hexagonal ordered Ba0.5Ca0.5As [P-6m2]; MS2 (remark: doubtful: it includes the strain energy of another functional's geometry); formation energy per atom: -1.16 eV per atom
monoclinic In3Ga3SSe5 [Cm]; r2SCAN+D3(BJ); a-axis length: 16.79 Å; b-axis length: 3.845 Å; c-axis length: 12.05 Å; calculated density: 5.086 g/cm^3; average nearest-neighbour interatomic distance: 2.487 Å; ∠(a, c) of the conventional cell: 124.6 degrees
cubic KAu [Fm-3m]; MN15-L; calculated minimum direct band gap: 2.307 eV
CuSn2 [Fm-3m]; DFT-PBEsol; isotropically averaged Drude plasma energy: 8.823 eV; directionally averaged resistivity–mean free path product: 8.259 10⁻¹⁶ Ω m²
Ge2Bi2S2Te3 [R3m]; r2SCAN+rVV10; a-axis length: 4.127 Å; c-axis length: 51.79 Å; calculated density: 6.586 g/cm^3; average nearest-neighbour interatomic distance: 2.827 Å
tetragonal ScCuOSe [P4/nmm]; PET-OMat-S (machine-learned potential); bulk modulus B0: 87 GPa
tetragonal ordered Sc0.5In0.5N [P-4m2], +0.75% uniaxial deformation along [001]; HSE06+BSE; n_BSE(589 nm): 2.813
monoclinic Cs3RbAu2P2 [Pm]; r2SCAN+D4+SOC; cell volume per atom: 33.7 A^3/atom
Zr6PdIn [Pm-3]; DFT-HSE06; bulk modulus B0: 106 GPa
trigonal Li2SrPbAs2 [P-3m1]; DFT-PBEsol; optical constant k at λ = 193 nm: 1.900
orthorhombic Mg2CdO3 [Pmmm]; DFT-PBEsol; frequency of the lowest Γ-point optical mode (negative values denote imaginary frequencies): 108.0 cm^-1; directionally averaged lattice thermal conductivity κL at 300 K: 5.133 W m-1 K-1; lattice thermal conductivity (κxx + κyy + κzz)/3 at 300 K with one isotope per element: 5.182 W m-1 K-1
trigonal Mg2PbS3 [P-3m1]; M05; calculated energy gap: 2.50 eV